atomic O adsorbed on Mo(321) precovered with 7.8 O per nm², 1.67 nm² cell by optB88-vdW//rev-vdW-DF2 (remark: the same calculation in rev-vdW-DF2 missed its lab check on clean surfaces; the layer rearranges into a higher form than its reference, and a lower one may exist; the clean surface's cell may differ in width) -> adsorption energy difference from the bare surface (positive if weaker) 0.36 eV